Calculated properties

According to r²SCAN+rVV10, a single Mo adatom on W(110) with 0.25 ML Ga substituted into the top layer (remark: the added element's arrangement is assumed) has a minimum adatom–W distance in the ground-state adsorption geometry of 2.44 angstrom, a height h at the preferred adsorption site, above the top atom of the clean surface of 1.52 angstrom, a Bader charge at the most stable site of -0.08 e and an absolute Hirshfeld spin moment of the adatom at its most stable site of 0.00 μ_B.